{"formula": "amorphous Al2O3 surface with F at an areal density of 7.2 atoms/nm²", "case": "surface Al atom (bonded to 2 F and 2 O; 2.4 Å below the surface's top heavy atom)", "xc": "r2SCAN+rVV10", "remark": "one small patch, and a learned potential made the glass; the surface is metastable, as it has a lower form", "length of the shortest aluminum–fluorine bond [Å]": 1.63, "distance from Al to its farthest bonded F neighbor [Å]": 1.78, "length of the shortest aluminum–oxygen bond [Å]": 1.77, "distance from Al to its farthest bonded O neighbor [Å]": 1.79}